| Crystal | Case | Functional | Remark | Binding energy (positive if bound) relative to interstitial F 4.8 Å into the 4H-SiC (Fermi level at mid-gap of 4H-SiC) [eV] | Binding energy (positive if bound) relative to interstitial F 4.8 Å into the 4H-SiC (Fermi level at the CBM of 4H-SiC) [eV] |
|---|---|---|---|---|---|
| a C dangling bond (backed by three Si) with added F near the interface of Al2O3 on 4H-SiC(0001) | 1.0 Å into the 4H-SiC from interface 2, the C face, (000-1), of 4H-SiC against Al2O3 | DFT (r2SCAN) | one site in one model; the site was built around H, so may be tight; a lower structure may be missing; includes a wider rearrangement of the stack; not checked against measurements | 5.17 | 5.17 |